Calculated properties

aqueous [Zr(C3H2O4)(OH)2(H2O)3], distorted pentagonal bipyramidal, singlet, ligand bound by 2 carboxyl O; ligand, in any protonation state: malonate | ωB97M-V/SMD//B3LYP-D4 with no outer waters | IAO charge on Zr: 1.74 e | intrinsic atomic orbital charge on the malonate ligand: -1.33 e | mean IAO partial charge on the H₂O ligands: 0.17 e | mean partial charge per coordinated hydroxide in the intrinsic atomic orbital basis: -0.47 e | IAO charge on the most positive H: 0.441 e